Calculated properties

detailed balance with unit sticking on r²SCAN+rVV10//rev-vdW-DF2 gives MoOBr on the Si-terminated (110) surface of Mo5Si3 (remark: the same calculation in rev-vdW-DF2 missed its lab check on binding energies) a log10 of the desorption rate constant in s⁻¹ (200 °C) of -34.0, a log10 of the desorption rate constant in s⁻¹ (300 °C) of -24.8 and a log10 of the desorption rate constant in s⁻¹ (400 °C) of -18.4.
r²SCAN+rVV10 gives the band of the Mo-Cl stretch of Cl bonded to Mo (mixed with the skeletal bend at Mo bonded to Cl and three O; one mode per cell) at the reacting site after the step O-SiMe3* + MoO2Cl2 → O-MoO2Cl* + SiMe3Cl (earlier: SiMe3(NMe2) binds at O-H and loses NMe2 as HNMe2) on hydroxylated α-cristobalite SiO2(101) (single silanols, 4.9 OH/nm²) (1.6 nm² cell) (remark: the product may have lower forms; less sure, as it couples to atoms that were held) a share of the named motion in the band of 60 %.
r2SCAN predicts that a Ca_Li center in LiNbO3-type TaLiO3 has a unpaired electrons (charge +1) of 0.0 and a unpaired electrons (charge 0) of 1.
HSE06 on r²SCAN geometries predicts that H-free amorphous silicon oxycarbide (9% C) with one extra Ni atom (charge +1, Fermi level at mid-gap, mean over cells' lowest sites) (remark: not checked against measurements; the glass is a bond-switching model) has a solution energy (against a free Ni atom) of -1.94 eV.
r²SCAN+rVV10 gives the etch step *OH + *OH → *O + H2O(g) (H2O forming from OH and a neighbouring OH; once the site has reacted with 2 HCl) on bare bixbyite Y2O3(111) (1.94 nm² cell) (remark: the saddle may be that of another motion; so low a frequency is only rough) a lower bound on the transition state's imaginary frequency of 105 cm-1.
r²SCAN+rVV10 gives a vacuum-separated ZrO2 (011) slab containing 8 cation planes and constructed from the non-centrosymmetric orthorhombic structure (space group Pca2_1) (polar axis c, with 1 × (3 O replaced by 2 N) on each face per 38 Å² cell) (remark: not checked against measurements) a polar displacement of the cations relative to the anions in the film's middle (in-plane magnitude) of 0.187 Å and a polar displacement of the cations relative to the anions in the film's middle (toward the positive face) of 0.019 Å.
DD-PBE0 on HSE06 geometries predicts that a Be_C center in 4H-SiC (space group P6_3mc, #186) (4H polytype, charge +3, spin 1/2, on the quasi-cubic site of C, about C1 symmetry, nucleus: Si with 3 C at 1.84 to 1.93 Å and 1 Be at 2.37 Å, 3.15 Å from the atom with the most spin) (remark: the isotropic part lacks core polarization) has an isotropic ²⁹Si hyperfine coupling a of -50.3 MHz and an axial ²⁹Si hyperfine coupling b (A∥ = a + 2b) of -7.38 MHz.
ωB97M-V/C-PCM//B3LYP-D4 gives the aqueous reaction of HF with Si(NH2)3–NH2 (a molecular model of silicon nitride) to cleave the Si–N linkage (2 further explicit waters, etchant at 1 mol/L, associative path) (remark: this method missed its lab check; ωB97M-V's Si-N barriers are far below those from measured etch rates) a Gibbs energy barrier at 25 °C (largest rise from the reactants or any minimum reached first) of 18.3 kJ/mol and a log10 of the Eyring rate per bond in s⁻¹ (25 °C, 1 mol/L of etchant) of 9.6.
HSE06//r²SCAN+rVV10 predicts that the reaction O(surface) + 2 HF(g) → 2 F(surface) + H2O(g) on initially bare WO3(001) (monoclinic phase), 5.5 O/nm² exchanged, 2 F in for every O out (1.08 nm² cell) (remark: not checked against measurements; a rebuilt layer, which a real surface needn't reach) has a mean reaction energy (from zero up to this coverage) of -0.41 eV and a mean reaction energy (from 3.7 per nm² up to this coverage) of -0.13 eV.
binary-encounter-Bethe (BEB) theory on G0W0 levels//ωB97X-D3(BJ) predicts that gaseous W(OH) (name: hydroxotungsten) (remark: not checked against measurements; a ground state's spin is unsure) has an electron-impact ionization rate coefficient (Maxwellian electrons, kT = 2 eV) of 1.4e-15 m³/s, an electron-impact ionization rate coefficient (Maxwellian electrons, kT = 3 eV) of 6.8e-15 m³/s, an electron-impact ionization rate coefficient (Maxwellian electrons, kT = 5 eV) of 2.7e-14 m³/s and an electron-impact ionization rate coefficient (Maxwellian electrons, kT = 10 eV) of 9.4e-14 m³/s.
DD-PBE0 on HSE06 geometries gives C_Al-Y_Al in alpha-Al2O3 (charge 0, spin 1/2, about C1 symmetry, nucleus: O with 4 Al at 1.85 to 1.98 Å, 2.5 Å from the atom with the most spin) an isotropic ¹⁷O hyperfine coupling a of -11.8 MHz, an axial ¹⁷O hyperfine coupling b (A∥ = a + 2b) of -4.00 MHz, a quadrupole coupling eQVzz/h of ¹⁷O of 2.56 MHz and a net spin on the atom (in its Voronoi cell) of 0.025 electrons.
r²SCAN+rVV10 predicts that a gain peak (mostly the umbrella of CH3 bonded to Si) in the infrared difference spectrum (after less before, reacting groups only, field normal to the surface, 20 cm-1 line width) of the step SiMe3(NMe2) → SiMe3* + NMe2* on adsorbate-free β-Si3N4(0001) surface (1.5 nm² cell) (remark: such values missed their lab check in r2SCAN+rVV10; the product may have lower forms) has a harmonic wavenumber of 1286 cm-1.
HSE06 on r²SCAN geometries predicts that a Zn atom (bonded to 4 O; 3.73 Å from the defect) at interstitial H (charge -1; as H on metal; nearest metals Zn at 1.6 Å, Zn at 1.6 Å, In at 2.9 Å, In at 2.9 Å and In at 3.2 Å) in amorphous In-Zn oxide (In:Zn = 1:1) (remark: such values missed their lab check; a learned potential made the glass; usually not the lowest form at this charge; includes a lasting rearrangement of the glass) has a quadrupole coupling C_Q of ⁶⁷Zn of 11.3 MHz.
r²SCAN+rVV10 gives polar orthorhombic (Pca21) HfO2 with Y on 6.25% of the cation sites and compensating vacancies on 1.56% of the O sites ((111) film at +1% biaxial strain, one quasi-random Hf30Y2O63 cell, uniform polarization reversal with oxygen crossing the cation planes, through Pbcm) a volume per cation site (at the transition state) of 33.31 Å³ and a computed band gap (at the transition state) of 3.87 eV.
r²SCAN ΔSCF on r²SCAN+rVV10 geometries predicts that an O atom (in a molecule with no bond to the surface; bonded to H and C; accepting an H bond from O, donating an H bond to O) of intact adsorbed MeOH on TiN(111), with a full layer of O in the places of the next N, and H on one O in three (coverage 1.08 per nm²) (remark: not checked against measurements; an idealized termination; the hole is probably overscreened in this small cell) has a core-level O 1s binding-energy shift (relative to O bonded to H and C in gaseous MeOH, after adding the adsorbate-free surface's work function) of -2.04 eV and a final-state (screening) part of the O 1s shift (relative to O bonded to H and C in gaseous MeOH, after adding the adsorbate-free surface's work function) of -2.24 eV.
BEEF-vdW on rescaled rev-vdW-DF2 geometries predicts that a layer of atomic O on the Sc-terminated ScSi(010) surface (axes c < a < b, 5.2 O atoms/nm²) (remark: the same calculation in rev-vdW-DF2 missed its lab check on pure metals) has a mean adsorption energy per O atom (O taken from gaseous H2O minus H2, negative if exothermic) of -1.58 eV.